Calculated properties

An O atom (neighbours Ga at 1.86 Å (which has 5 O), Zn at 2.13 Å (5 O), In at 2.23 Å (6 O), In at 2.34 Å (6 O)) in amorphous InGaZnO4 (defect-free, quenched sample 6, 1 eV broadening, energy scale calibrated to ZnO's measured peak) was studied in LAK with a full core hole on r²SCAN geometries (remark: such values missed their lab check; a learned potential made the glass), where its O K-edge onset energy (σ = 0.25 Mb) equals 532.04 eV, its E$_{centroid}$ (O K-edge XAS, 528–548 eV) equals 538.54 eV, its location of the 1st of 3 maxima in the O K-edge absorption cross-section equals 534.1 eV, its energy of the 2nd of 3 maxima in the oxygen K-edge X-ray absorption spectrum equals 540.4 eV and its E$_{peak}$ (O K-edge absorption, peak 3 of 3) equals 544.6 eV.